Simulation summary

- transition state in the aqueous oxidation of the Si-Si bond of SiH3-SiH3 (a cluster model of silicon) by H2O2, no further explicit waters, etchant at 1 mol/L, one-step oxidation; at this point: 2 Si-O bonds form, Si-Si breaks and O-O breaks: B3LYP-D4/C-PCM Si–Si distance to the leaving group 2.370 Å, imaginary frequency magnitude 175 cm^-1, silicon–oxygen separation along the forming bond 2.112 Å, angle between the forming bond and the leaving-group bond 78 deg
- aqueous SiF3-SiF3, initial state, bond at the dash not yet attacked: B3LYP-D4/C-PCM Si–Si distance to the leaving group 2.329 Å
- first transition state in the aqueous oxidation of the Si-Si bond of Si(OH)3-SiF3 (a cluster model of silicon) by peracetic acid, 3 further explicit waters, etchant at 1 mol/L, multistep oxidation; at this point: Si-O forms and H transfer: B3LYP-D4/C-PCM Si–Si distance to the leaving group 2.346 Å, imaginary frequency magnitude 446 cm^-1
- first transition state in the aqueous cleavage of the Si-Si bond of SiH-Si at a corner of a ten-atom cage cut from silicon and capped with H, as on a (111) face (a cluster model of silicon) by water (helped by H3PO4), 3 further explicit waters, etchant at 1 mol/L, associative path; at this point: Si-O forms and H transfer: B3LYP-D4/C-PCM Si–Si distance to the leaving group 2.339 Å, imaginary frequency magnitude 52 cm^-1, silicon–oxygen separation along the forming bond 1.765 Å, angle between the forming bond and the leaving-group bond 102 deg
- intermediate in the aqueous oxidation of the Si-Si bond of SiH(SiH3)F-SiH3 (a cluster model of silicon) by H2O2 with HF, 3 further explicit waters, etchant at 1 mol/L, its parts already together, multistep oxidation; at this point: adduct: B3LYP-D4/C-PCM Si–Si distance to the leaving group 2.352 Å, new Si–O bond length 2.058 Å, angle of the new bond relative to the bond to the leaving group 89 deg
- first intermediate in the aqueous oxidation of the Si-Si bond of SiF3-SiH2F (a cluster model of silicon) by HO2⁻, 3 further explicit waters, etchant at 1 mol/L, multistep oxidation; at this point: adduct: B3LYP-D4/C-PCM Si–Si distance to the leaving group 2.334 Å, new Si–O bond length 1.667 Å, angle of the new bond relative to the bond to the leaving group 122 deg